First-principles data

- Np1 O9 Rb3 U2 (space group #164): r2SCAN shifted to the HSE06 gap long-wavelength limit of the optical refractive index n_∞ 2.00, ion-clamped dielectric constant 4.01, refractive index n (λ = 589 nm) 2.05, zero-frequency electronic birefringence Δn(0) 0.019, 589 nm birefringence 0.020, Abbe number 31
- PGO (Pb5Ge3O11) (space group #174): r2SCAN shifted to the HSE06 gap long-wavelength limit of the optical refractive index n_∞ 2.06, ion-clamped dielectric constant 4.24, refractive index n (λ = 589 nm) 2.13, zero-frequency electronic birefringence Δn(0) 0.013, 589 nm birefringence 0.013, Abbe number 21 [measured: Pb5Ge3O11 (P3): refractive index = 2.142 (mean index)]
- C12H36AlCl3O6S6 (space group #148): r2SCAN+rVV10 shifted to the HSE06 gap long-wavelength limit of the optical refractive index n_∞ 1.65, ion-clamped dielectric constant 2.71, refractive index n (λ = 589 nm) 1.67, zero-frequency electronic birefringence Δn(0) 0.014, 589 nm birefringence 0.015, Abbe number 50
- Ca2 Ge1 Se3 (space group #71): r2SCAN+rVV10 shifted to the HSE06 gap long-wavelength limit of the optical refractive index n_∞ 2.98, ion-clamped dielectric constant 8.89, refractive index n (λ = 589 nm) 4.13, zero-frequency electronic birefringence Δn(0) 0.591, 589 nm birefringence 2.762, direct absorption onset at α = 1 μm⁻¹ 1.99 eV
- Ca2CrAsO6 (space group P21/m): r2SCAN+U shifted to the HSE06 gap long-wavelength limit of the optical refractive index n_∞ 2.03, ion-clamped dielectric constant 4.12, refractive index n (λ = 589 nm) 2.08, zero-frequency electronic birefringence Δn(0) 0.037, 589 nm birefringence 0.036, Abbe number 27
- F6 Pd1 Rb1 Rh1 (space group #74): r2SCAN shifted to the HSE06 gap long-wavelength limit of the optical refractive index n_∞ 1.70, ion-clamped dielectric constant 2.90, refractive index n (λ = 589 nm) 1.76, zero-frequency electronic birefringence Δn(0) 0.022, 589 nm birefringence 0.037, Abbe number 15
- barium hexafluoroiridate(IV) (BaIrF6) (space group #148): r2SCAN shifted to the HSE06 gap long-wavelength limit of the optical refractive index n_∞ 1.61, ion-clamped dielectric constant 2.59, refractive index n (λ = 589 nm) 1.76, zero-frequency electronic birefringence Δn(0) 0.019, 589 nm birefringence 0.100, direct absorption onset at α = 1 μm⁻¹ 2.19 eV
- Cu1 Ho1 Pb1 Se3 (space group #62): r2SCAN shifted to the HSE06 gap long-wavelength limit of the optical refractive index n_∞ 3.06, ion-clamped dielectric constant 9.35, refractive index n (λ = 589 nm) 3.54, zero-frequency electronic birefringence Δn(0) 0.103, 589 nm birefringence 0.217, direct absorption onset at α = 1 μm⁻¹ 2.20 eV
- Cd3ZnTe4 (space group I-42m): r2SCAN+rVV10 shifted to the HSE06 gap long-wavelength limit of the optical refractive index n_∞ 2.70, ion-clamped dielectric constant 7.28, refractive index n (λ = 589 nm) 3.03, zero-frequency electronic birefringence Δn(0) 0.005, 589 nm birefringence 0.001, direct absorption onset at α = 1 μm⁻¹ 1.74 eV
- Cl3 Nd1 Sm1 (space group #12): r2SCAN+rVV10 shifted to the HSE06 gap long-wavelength limit of the optical refractive index n_∞ 2.80, ion-clamped dielectric constant 7.82, refractive index n (λ = 589 nm) 2.02, zero-frequency electronic birefringence Δn(0) 0.243, 589 nm birefringence 1.218, direct absorption onset at α = 1 μm⁻¹ 1.15 eV
- Np3 Pa1 Rb3 S8 (space group #166): r2SCAN+rVV10 shifted to the HSE06 gap long-wavelength limit of the optical refractive index n_∞ 2.33, ion-clamped dielectric constant 5.43, refractive index n (λ = 589 nm) 2.75, zero-frequency electronic birefringence Δn(0) 0.402, 589 nm birefringence 0.909, direct absorption onset at α = 1 μm⁻¹ 1.62 eV
- Al3 F12 Na1 Rb2 (space group #11): r2SCAN shifted to the HSE06 gap long-wavelength limit of the optical refractive index n_∞ 1.38, ion-clamped dielectric constant 1.90, refractive index n (λ = 589 nm) 1.38, zero-frequency electronic birefringence Δn(0) 0.003, 589 nm birefringence 0.003, Abbe number 130